We ran r2SCAN on Ba7Pd2In2 in Cmmm (remark: elastically unstable) and found that its elastic stiffness C44 is 9.3 GPa, its elastic stiffness C55 is -9.6 GPa and its elastic stiffness C66 is 9.0 GPa.
When AcIrH4 in No. 15 is calculated with r2SCAN, the elastic stiffness C44 is 30.8 GPa, the elastic stiffness C55 is 16.1 GPa, the elastic stiffness C66 is 35.7 GPa, the elastic stiffness C15 is 11.9 GPa, the elastic stiffness C25 is -15.9 GPa and the elastic stiffness C35 is -4.6 GPa.
We ran r2SCAN+rVV10 on Ag2ScAlSe4 in No. 31 and found that its elastic stiffness C44 is 10.5 GPa, its elastic stiffness C55 is 7.5 GPa and its elastic stiffness C66 is 6.5 GPa.
When Ti2Ni9Pt in No. 123 is calculated with r2SCAN, the elastic stiffness C11 is 283 GPa, the elastic stiffness C12 is 192 GPa, the elastic stiffness C13 is 173 GPa, the elastic stiffness C33 is 301 GPa, the elastic stiffness C44 is 124 GPa and the elastic stiffness C66 is 140 GPa.
When Sm3AgSiS7 in No. 173 is calculated with r2SCAN, the elastic stiffness C11 is 122 GPa, the elastic stiffness C12 is 41.3 GPa, the elastic stiffness C13 is 52.9 GPa, the elastic stiffness C33 is 125 GPa and the elastic stiffness C44 is 36.9 GPa.
We ran r2SCAN+rVV10 on C6H6CdN10O2S in P-1 and found that its elastic stiffness C45 is -1.4 GPa, its elastic stiffness C46 is -4.4 GPa and its elastic stiffness C56 is 1.6 GPa.
When tetragonal Sr3Ru2O7 is calculated with r2SCAN, the elastic stiffness C11 is 307 GPa, the elastic stiffness C12 is 77.3 GPa, the elastic stiffness C13 is 85.7 GPa, the elastic stiffness C33 is 291 GPa, the elastic stiffness C44 is 66.5 GPa and the elastic stiffness C66 is 64.0 GPa.
We ran r2SCAN on Cu3ZnV4O14 in P1 and found that its elastic stiffness C11 is 98.3 GPa, its elastic stiffness C12 is 62.5 GPa, its elastic stiffness C13 is 65.5 GPa, its elastic stiffness C22 is 103 GPa, its elastic stiffness C23 is 71.3 GPa and its elastic stiffness C33 is 159 GPa.
When Sr2AsN2 in No. 12 is calculated with r2SCAN, the elastic stiffness C46 is -4.3 GPa.
We ran r2SCAN on EuAgAs in P63/mmc and found that its elastic stiffness C11 is 134 GPa, its elastic stiffness C12 is 55.6 GPa, its elastic stiffness C13 is 30.8 GPa, its elastic stiffness C33 is 66.9 GPa and its elastic stiffness C44 is 32.8 GPa.
When Y2CuInS4 in No. 63 is calculated with r2SCAN, the elastic stiffness C44 is 24.3 GPa, the elastic stiffness C55 is 30.2 GPa and the elastic stiffness C66 is 41.5 GPa.
We ran r2SCAN+rVV10 on C6H20FeN14O8 in No. 2 and found that its elastic stiffness C24 is 0.8 GPa, its elastic stiffness C25 is 1.0 GPa, its elastic stiffness C26 is -2.4 GPa, its elastic stiffness C34 is 13.5 GPa, its elastic stiffness C35 is 1.2 GPa and its elastic stiffness C36 is 3.0 GPa.
We ran r2SCAN on cubic Laves phase ErAl2 and found that its elastic stiffness C11 is 196 GPa, its elastic stiffness C12 is 36.0 GPa and its elastic stiffness C44 is 64.1 GPa.
We ran r2SCAN+rVV10 on La6CN2 in No. 12 and found that its elastic stiffness C46 is 14.6 GPa.
We ran r2SCAN on TaNb2Sn in No. 40 and found that its elastic stiffness C44 is 64.7 GPa, its elastic stiffness C55 is 21.2 GPa and its elastic stiffness C66 is 22.0 GPa.
We ran r2SCAN+rVV10 on KPrSiS4 in No. 4 and found that its elastic stiffness C11 is 64.6 GPa, its elastic stiffness C12 is 14.9 GPa, its elastic stiffness C13 is 15.7 GPa, its elastic stiffness C22 is 56.9 GPa, its elastic stiffness C23 is 10.2 GPa and its elastic stiffness C33 is 42.4 GPa.
When PtAg4 in C2/m is calculated with r2SCAN, the elastic stiffness C46 is 12.6 GPa.
When C4H2Ag2O4 in No. 14 is calculated with r2SCAN+rVV10, the elastic stiffness C46 is 4.2 GPa.
When Cu2Mn3Ti(PO4)6 in No. 1 is calculated with r2SCAN+U, the elastic stiffness C24 is -12.3 GPa, the elastic stiffness C25 is -8.2 GPa, the elastic stiffness C26 is 15.9 GPa, the elastic stiffness C34 is -10.9 GPa, the elastic stiffness C35 is 4.5 GPa and the elastic stiffness C36 is -3.1 GPa.
We ran r2SCAN+rVV10 on C6H4N2O4 in No. 14 and found that its elastic stiffness C44 is 11.6 GPa, its elastic stiffness C55 is 5.8 GPa, its elastic stiffness C66 is 9.8 GPa, its elastic stiffness C15 is 3.8 GPa, its elastic stiffness C25 is -1.7 GPa and its elastic stiffness C35 is 1.8 GPa.
We ran r2SCAN on Sc2FeAgC in No. 123 and found that its elastic stiffness C11 is 242 GPa, its elastic stiffness C12 is 38.9 GPa, its elastic stiffness C13 is 52.0 GPa, its elastic stiffness C33 is 299 GPa, its elastic stiffness C44 is 48.7 GPa and its elastic stiffness C66 is 51.7 GPa.
When SrSi6N8 in No. 44 is calculated with r2SCAN, the elastic stiffness C44 is 84.9 GPa, the elastic stiffness C55 is 132 GPa and the elastic stiffness C66 is 93.5 GPa.
When CuAu2Zn6 in No. 12 is calculated with r2SCAN, the elastic stiffness C11 is 181 GPa, the elastic stiffness C12 is 110 GPa, the elastic stiffness C13 is 83.4 GPa, the elastic stiffness C22 is 147 GPa, the elastic stiffness C23 is 108 GPa and the elastic stiffness C33 is 168 GPa.
We ran r2SCAN on NaAu(IO3)4 in No. 1 and found that its elastic stiffness C45 is 1.5 GPa, its elastic stiffness C46 is 1.8 GPa and its elastic stiffness C56 is -1.1 GPa.
When TiCoCuGa in F-43m is calculated with r2SCAN, the elastic stiffness C11 is 208 GPa, the elastic stiffness C12 is 131 GPa and the elastic stiffness C44 is 115 GPa.
We ran r2SCAN+rVV10 on ZnIn3AsSe4 in No. 1 and found that its elastic stiffness C45 is 0.1 GPa, its elastic stiffness C46 is -0.6 GPa and its elastic stiffness C56 is -0.5 GPa.
When MgMn4O8 in No. 2 is calculated with r2SCAN+U, the elastic stiffness C24 is 19.7 GPa, the elastic stiffness C25 is -0.3 GPa, the elastic stiffness C26 is 40.4 GPa, the elastic stiffness C34 is 1.4 GPa, the elastic stiffness C35 is -29.4 GPa and the elastic stiffness C36 is 14.9 GPa.
When La2SnTe in No. 15 is calculated with r2SCAN+rVV10, the elastic stiffness C46 is 0.6 GPa.
We ran r2SCAN+rVV10 on CaSb2F8 in No. 12 and found that its elastic stiffness C46 is 8.4 GPa.
We ran r2SCAN on Ca4Cu2Zn3 in No. 12 and found that its elastic stiffness C44 is 20.0 GPa, its elastic stiffness C55 is 18.5 GPa, its elastic stiffness C66 is 31.8 GPa, its elastic stiffness C15 is -3.2 GPa, its elastic stiffness C25 is -2.8 GPa and its elastic stiffness C35 is 7.3 GPa.
When C6H10N4O8S2Zn in No. 2 is calculated with r2SCAN+rVV10, the elastic stiffness C44 is 16.9 GPa, the elastic stiffness C55 is 12.3 GPa, the elastic stiffness C66 is 11.1 GPa, the elastic stiffness C14 is 1.5 GPa, the elastic stiffness C15 is -0.8 GPa and the elastic stiffness C16 is -1.9 GPa.
When Bi2Ge3S6 in No. 160 is calculated with r2SCAN+rVV10, the elastic stiffness C11 is 75.8 GPa, the elastic stiffness C12 is 29.8 GPa, the elastic stiffness C13 is 15.7 GPa, the elastic stiffness C33 is 34.8 GPa, the elastic stiffness C44 is 21.4 GPa and the elastic stiffness C14 is -11.9 GPa.